First-principles data

Crystal, Symmetry, Case, Method, Remark, Result, experiment
SrAg2Te2, P-3m1, n-type conduction, HSE06 + spin-orbit coupling, -, peak thermoelectric power factor per relaxation time at 900 K for a thermopower magnitude of 100 μV/K or more 7.4 ×10¹⁰ W/(m K² s), -
TiFeRhAl, F-43m, n-type conduction, r²SCAN + spin-orbit coupling, "The undoped crystal's own electrons and holes change the coefficient by 10 μV/K or more up to 10¹⁸ per cm³ at 300 K, up to 10¹⁹ at 600 K and up to 10²⁰ at 900 K, and the second set's often at heavier doping and lower temperature too. Those values, of which some even have their sign reversed, hang on the gap, and on giving electrons and holes the same relaxation time. HSE06 gives these bands a gap of 1.28 eV", 300 K Seebeck coefficient when doped to 1e+18 carriers per cubic centimeter -678 μV/K; 300 K Seebeck coefficient when doped to 1e+19 carriers per cubic centimeter -492 μV/K; 300 K Seebeck coefficient when doped to 1e+20 carriers per cubic centimeter -295 μV/K; 300 K Seebeck coefficient when doped to 1e+21 carriers per cubic centimeter -106 μV/K, -
BaAu2P4, Fddd, -, HSE06 + spin-orbit coupling, -, undoped Seebeck coefficient at 600 K 212 μV/K; undoped Seebeck coefficient at 900 K 177 μV/K, -
scheelite-type sodium technetate(VII), I41/a, -, DFT-r2SCAN, -, square root of the per-axis mean-square displacement (MSD) of Na at 0 K 0.076 Å; square root of the per-axis mean-square displacement (MSD) of Tc at 0 K 0.041 Å; square root of the per-axis mean-square displacement (MSD) of O at 0 K 0.067 Å, -
ilmenite-type magnesium titanium trioxide, -, -, DFT-r2SCAN, -, low-frequency dielectric constant 18, static permittivity 16
CdSnAsP, Cc, -, r²SCAN+rVV10, -, phonon free energy F_ph(50 K) 31 meV/atom; phonon free energy F_ph(100 K) 26 meV/atom; phonon free energy F_ph(200 K) 4 meV/atom; phonon free energy F_ph(298 K) -29 meV/atom; phonon free energy F_ph(600 K) -171 meV/atom; phonon free energy F_ph(1000 K) -418 meV/atom, -
CaSn(BO3)2, R-3, "O 1s core level, reference: IrO2, in space group 136", DFT-r2SCAN, -, VBM-referenced binding energy (BE) 528.90 eV; binding energy shift ΔE_B -1.10 eV; initial-state BE shift -3.63 eV; core-hole screening contribution to the binding energy shift 2.53 eV, -
BiHfIrO6, P-31c, at a temperature of 600 K, DFT-r2SCAN, -, cubic-to-harmonic force ratio in percent at classical thermal displacements 23; four-phonon scattering as a percentage of all scattering of heat-carrying phonons 17; percent of lattice heat conduction due to interband phonon tunneling 37, -
YSc(AsO4)2, I-4m2, holes, HSE06 + spin-orbit coupling, -, 600 K Seebeck coefficient when doped to 1e+18 carriers per cubic centimeter 824 μV/K; 600 K Seebeck coefficient when doped to 1e+19 carriers per cubic centimeter 626 μV/K; 600 K Seebeck coefficient when doped to 1e+20 carriers per cubic centimeter 428 μV/K; 600 K Seebeck coefficient when doped to 1e+21 carriers per cubic centimeter 236 μV/K, -
rutile-type PdF2, P42/mnm, -, r²SCAN and HSE06, -, optical permittivity ε_opt 3.30; ionic permittivity 2.47; optical refractive index 1.82; birefringence δ 0.005; below-bandgap Fresnel reflectance 0.084; electronic polarizability 4.36 Å³ per formula unit, -
ScInS2, R-3m, -, HSE06 + spin-orbit coupling, -, intrinsic carrier density at 600 K 1.8e+16 per cm³; intrinsic carrier density at 900 K 4.6e+17 per cm³, -
15R-zinc monosulfide, -, n-type conduction, HSE06 + spin-orbit coupling, -, 600 K Seebeck coefficient when doped to 1e+18 carriers per cubic centimeter -380 μV/K; 600 K Seebeck coefficient when doped to 1e+20 carriers per cubic centimeter -61 μV/K, -